First-principles data

c-[C(O)CHCH2CHCHCHCHCH]* + O* → c-[C(O)CCH2CHCHCHCHCH]* + OH* on Rh(100)
functional: RPBE//rev-vdW-DF2
reaction barrier referenced to the separately adsorbed reactants: 1.01 eV